Simulation summary

Calculations on a C atom (in C9H24HfN3; bonded to 3 H and N; C-N 1.48 Å; one of 2 alike) of the adsorbed product of the step Hf(NEtMe)4 → Hf(NEtMe)3* + NEtMe* on bare monoclinic-phase HfO2 (-111) substrate (surface concentration Γ = 0.76 nm⁻²) with HSE06 ΔSCF on r²SCAN+rVV10 geometries (remark: not checked against measurements; the product may have lower forms) yield a carbon 1s core-electron binding-energy shift relative to C bonded to 3 H and N in gaseous Hf(NEtMe)4, averaged over 4 such atoms of -0.04 eV.
Calculations on the reaction Ni(acac)2(g) + 5 AlH(CH3)2(g) → NiAl3(s) + 2 Al(acac)(CH3)2(g) + 5/2 H2(g) + 6 CH3(g) (acac: acetylacetonate) with RPBE//rev-vdW-DF2 (remark: this method missed its lab check, putting depositions too far uphill) yield an electronic energy of reaction of 2.29 eV, a free energy of reaction, ΔG_r, at 200 °C and a partial pressure of 1 bar for each gas of -0.22 eV, a free energy of reaction, ΔG_r, at 300 °C and a partial pressure of 1 bar for each gas of -0.67 eV and a free energy of reaction, ΔG_r, at 400 °C and a partial pressure of 1 bar for each gas of -1.12 eV.
With HSE06 on r²SCAN geometries, we obtain for an H atom (neighbours Ga at 1.55 Å (which has 3 O); nearest O at 2.48 and 2.64 Å) at an O vacancy with one H 3.8 Å away (charge -1; as H on metal; the missing O was bonded to 3 Ga; the metals nearest to the vacant site are Ga at 1.4 Å, In at 2.1 Å, Zn at 2.4 Å, Ga at 3.3 Å and Ga at 3.4 Å) in amorphous In-Ga-Zn-O (In:Ga:Zn = 1:3:2) (remark: such values missed their lab check, which had only other elements; a learned potential made the glass; metals trap two of the electrons, and in HSE06 such forms are almost never as stable as charge +1) a quadrupolar coupling C_Q(²H) of 0.075 MHz and a η (EFG) of 0.09.
With r²SCAN+rVV10 on rev-vdW-DF2 geometries, we obtain for an ordered monolayer of the thiol C18H38S (R-SH → RS* + ½ H2, R = octadecyl) on adsorbate-free Ni(111) surface (Γ = 5.5 molecules nm⁻², 2/cell) (remark: not checked against measurements; uncertain by about 0.2 μB) a change in the ferromagnetic slab's spin magnetic moment on monolayer formation of -0.4 μB per molecule.
With optB88-vdW//rev-vdW-DF2, we obtain for the reaction CHCHCHC* → CHCHC* + CH* on Mo/Si-terminated tetragonal MoSi2(110) (remark: not checked against measurements) a reaction energy for separately adsorbed reactants and products of -0.83 eV.
With DFT (PBEsol), we obtain for a CuInP2S6-type monolayer of AgAlP2S6 (relaxed from a polar start, dipole pointing up) (remark: not checked against measurements; it has no polar well) a calculated band gap E_g of 2.0 eV.
With PBEsol on HSE06 geometries, we obtain for N_B-V_B in hexagonal boron nitride (at the measured lattice, charge -2, spin 1/2, about C1 symmetry, nucleus: N with 3 N at 1.29 to 1.42 Å, part of the defect and with the most spin) an isotropic hyperfine parameter A_iso of ¹⁴N of 16.9 MHz, a ¹⁴N dipolar HFCC A_dip (A∥ = A_iso + 2A_dip) of 22.6 MHz, a ¹⁴N NQCC of -5.69 MHz and a ∫(ρ↑ − ρ↓) dV over the atom's Voronoi cell of 0.334 electrons.
Calculations on the gas-phase reaction MoCl5 + SiH3OH → Mo(OSiH3)Cl4 + HCl (second reactant: a molecular model of a lone silanol, in its smallest model; surface modeled: silica) with ωB97X-D3(BJ) yield an entropy of the doublet transition state relative to the separated reactants at 298 K and 1 bar of -178.8 J/(mol K) and a ZPE contribution to ΔH‡ relative to the separated reactants on the doublet surface of -7.2 kJ/mol.
With DD-r²SCAN, we obtain for Sc_Mg-Ti_Mg in periclase (magnesium oxide) (lowest-energy configuration for each charge state) (remark: not checked against measurements) a relaxation volume for q = +1, E_F at the VBM of 8.2 Å^3 and a relaxation volume of the defect with charge +1, electron chemical potential at the CBM of 18.6 Å^3.
With optB88-vdW//rev-vdW-DF2, we obtain for SiHCl3* → SiHCl2* + Cl* on the Si-terminated Mo3Si(110) surface with 3.7 PF3/nm² preadsorbed (A = 1.35 nm²) (remark: the same calculation in rev-vdW-DF2 missed its lab check on clean surfaces' barriers; a lower path, on which other bonds change too, may exist) an energy barrier for the surface reaction from the adsorbed initial state of 0.72 eV and a reverse reaction barrier with respect to separately adsorbed products of 0.94 eV.
Calculations on interstitial B in alpha-quartz SiO2 in P3221 (net spin 0 μB at charge +3 and 1 μB at charge +2) with DD-r²SCAN (remark: one charge is never the lowest (negative U); an unsure charge correction; the carrier changes its orbital on the way; one vibration describes it poorly; from an extrapolated curve; such barriers missed their lab check, and real ones can be far lower) yield a Marcus barrier height for electron trapping at the defect with charge +3 of 0.17 eV and a Marcus activation energy for hole capture by the defect in charge state +2 of 0.11 eV.
With rev-vdW-DF2 on r²SCAN+rVV10 geometries, we obtain for one CO2 molecule in amorphous TiSi2O6 network (at one cell's bottleneck, in a ring of 2 Ti, 4 Si and 6 O atoms, centred 2.3 Å from the nearest atom of the undisturbed glass, closest contact C to O 2.51 Å) (remark: not checked against measurements; a learned potential made the glass; bonds of the glass change; for the intact gas, which may also react with the glass) a percolation barrier for permeation through the glass, measured from the free gas of 0.82 eV and a diffusion barrier (highest point on the lowest-barrier path through the glass, relative to the lowest-energy site) of 1.24 eV.
With harmonic transition-state theory on r²SCAN+rVV10//rev-vdW-DF2, we obtain for the I-loss step SiBrI* → SiBr* + I* on the ScSi(010) slab (Sc/Si-terminated, bulk cell edges c < a < b) (remark: the same calculation in rev-vdW-DF2 missed its lab check on barriers; an adsorbate has partly split; no saddle was found on the path; further bonds break past the saddle) a lg(k_rev/s⁻¹) at 300 °C, site-normalised, unit coverages of -3.7.
Calculations on a shorted capacitor of tetragonal (P4mm) PbZr0.5Ti0.5O3 (001) between TiC(001) electrodes (17 cation planes thick, ending in (Zr,Ti)O2, ordered alloy, rock-salt TiC strained to fit the film, abrupt single-domain model) with PBEsol with a finer k-mesh on r²SCAN+rVV10 geometries (remark: the same calculation in HSE06 missed its lab check; the electrode is strained by up to 7.7%; carriers spilled into the film in r2SCAN+rVV10, so barriers and fields reflect a pinned band edge, not the interface) yield an electron Schottky barrier height with polarization pointing away from the interface of 0.91 eV, an n-type Schottky barrier with polarisation pointing towards the interface of -0.15 eV, a hole injection barrier at the electrode from which the polarization points away of 1.50 eV and a hole injection barrier at the electrode to which the polarization points of 2.56 eV.
Calculations on an O atom (bonded to 2 In and 1 Ga; 3.77 Å from the defect) at an O vacancy (charge 0; the missing O was bonded to 2 In and 1 Ga; nearest metals In at 1.8 Å, Ga at 1.8 Å, In at 2.5 Å, Ga at 3.6 Å and Ga at 3.6 Å) in amorphous In-Ga oxide (In:Ga = 1:2) with HSE06 on r²SCAN geometries (remark: such values missed their lab check; a learned potential made the glass) yield a C_Q(¹⁷O) of 4.50 MHz.
With TASK on r²SCAN+rVV10 geometries, we obtain for 2H-WSe2 (P63/mmc) with V on 12.5% of the W sites (2.0×10²¹ cm⁻³) (bulk layered crystal, periodic array of neutral dopants, at the undoped r2SCAN+rVV10 lattice, no spin-orbit coupling) (remark: the same calculation in HSE06 missed its lab check; the sampled k-points may miss some valleys) a m*_opt (undoped host + jellium, same hole concentration) of 0.873 m0 and an unscreened plasma frequency ħω_p (undoped host, same hole density, compensating jellium) of 1.78 eV.